Within r2SCAN+rVV10//rev-vdW-DF2, AlBr* dissociation to Al* and Br* on the Mo(321) surface (remark: this method puts whole depositions too far uphill) is found to have a reaction energy (each species adsorbed separately) of -0.44 eV.
Within optB88-vdW//rev-vdW-DF2, the elementary step HCpEt* → CpEt* + H* on the (0001) surface of ruthenium (EtCpH: 1-ethylcyclopentadiene) (remark: not checked against measurements) is found to have a reaction energy (each species adsorbed separately) of -0.66 eV.
The reaction [CH3O3S]* + HfCp(NMe2)3 → NMe2* + [CH3O3S]Hf(C5H5)(NMe2)2 (HfCp(NMe2)3 = (cyclopentadienyl)tris(dimethylamido)hafnium) at a full inhibitor layer of methanesulfonic acid (bound by MeSO3H + OH* → CH3SO3* + H2O; 3.4 per nm²) on non-crystalline SiO<sub>2</sub> with 4.1 surface OH groups per square nanometer (1.45 nm² supercell) was studied in HSE06-D3(BJ)//r2SCAN+rVV10 (remark: not checked against measurements; one patch of a glass that a learned potential made; the slab has a lower form), where its reaction energy (from the separated reactants to the adsorbed products) equals -1.45 eV and its reaction energy (from the separated reactants to the separated products) equals -0.45 eV.
the reaction Co(tmeda)Cl2* + Si* → Co(tmeda)Cl* + SiCl* on Si-terminated CoSi2(111) (tmeda: tetramethylethylenediamine) was studied in r2SCAN+rVV10//rev-vdW-DF2 (remark: this method puts whole depositions too far uphill), where its reaction energy (each species adsorbed separately) equals -0.90 eV.